Computed values

Within DFT (PBEsol), Cd₄SeTe₃ (Amm2) is found to have a heat of formation of -0.41 eV atom⁻¹.
Within r²SCAN+D3(BJ), Pd₄SeS₇ (P3m1) is found to have a heat of formation of -0.32 eV atom⁻¹.
Within r²SCAN+rVV10, Y₂TeS (R3m) is found to have a heat of formation of -2.01 eV atom⁻¹.
Within DFT (PBEsol), AgCu2MnSe4 (I-42m) is found to have a heat of formation of -0.15 eV atom⁻¹.
Within SOGGA, Zr₈Zn₄InGa₃ (Immm) (remark: doubtful: it includes the strain energy of another functional's geometry) is found to have a heat of formation of -0.42 eV atom⁻¹.
Within PET-OMat-S+D3(BJ) (machine-learned potential), In₃GaSe₃S (Pmc2₁) is found to have a heat of formation of -0.52 eV atom⁻¹.
Within DFT (PBEsol), Mg₂YAs₂ (P3̄m1) is found to have a heat of formation of -0.88 eV atom⁻¹.
Y₅Sc₄In₄ (I4/m) was studied in vdW-DF3-opt1 (remark: doubtful: it includes the strain energy of another functional's geometry), where its heat of formation equals -0.36 eV atom⁻¹.
ScPt₂In (P4/mmm) was studied in HSE06 hybrid DFT (remark: doubtful: it includes the strain energy of another functional's geometry), where its heat of formation equals -1.07 eV atom⁻¹.
Within DFT (PBEsol), Y4Cu4O4SeS3 (I4mm) is found to have a heat of formation of -2.08 eV atom⁻¹.
Within MACE-MPA-0 (machine-learned potential), Ti₂Mo₂Se₇Te (Pm) (remark: doubtful: it includes the strain energy of another functional's geometry) is found to have a heat of formation of -0.74 eV atom⁻¹.
Pb₆HfO₈ (Fm3̄m) was studied in HSE06 hybrid DFT, where its heat of formation equals -1.41 eV atom⁻¹.
LaCoBC (P4/nmm) was studied in r2SCAN meta-GGA (remark: doubtful: it includes the strain energy of another functional's geometry), where its heat of formation equals -0.24 eV atom⁻¹.
Mg₂MnCl₆ (C2/m) was studied in rVV10, where its heat of formation equals -1.81 eV atom⁻¹.
Within r2SCAN meta-GGA, Y₃Rh₂Ag (P4/mmm) is found to have a heat of formation of -0.72 eV atom⁻¹.
PbHg₄Se₅ (Imm2) was studied in DFT (PBEsol), where its heat of formation equals -0.21 eV atom⁻¹.
V₃Ru₂Fe₂ (R3̄m) was studied in r²SCAN-L (remark: doubtful: it includes the strain energy of another functional's geometry), where its heat of formation equals -0.17 eV atom⁻¹.
Within r²SCAN+D3(BJ)-ATM, Hf3PtS4Te4 (P2/m) is found to have a heat of formation of -1.03 eV atom⁻¹.
Within r2SCAN meta-GGA, V₂WSi₆ (C222) is found to have a heat of formation of -0.40 eV atom⁻¹.
Ba₂AgB₂S₆ (C2/m) was studied in WC, where its heat of formation equals -1.04 eV atom⁻¹.
Within r2SCAN meta-GGA, NiCu₂Sn₄ (C2/m) is found to have a heat of formation of -0.02 eV atom⁻¹.
Within PET-OMat-S+D3(BJ) (machine-learned potential), Cd4ZnS5 (R3m) is found to have a heat of formation of -0.70 eV atom⁻¹.
Within SG4, Pd₅Zn₄Al (P4/mmm) (remark: doubtful: it includes the strain energy of another functional's geometry) is found to have a heat of formation of -0.63 eV atom⁻¹.
SrMgAg5 (I-4m2) was studied in DFT (PBEsol), where its heat of formation equals -0.21 eV atom⁻¹.